Simulation summary

2H-WS2 (space group P63/mmc), Ce on W's site | r2SCAN+rVV10 (remark: this charge state isn't settled) | Bader charge of the Ce atom in charge state 0 1.63 e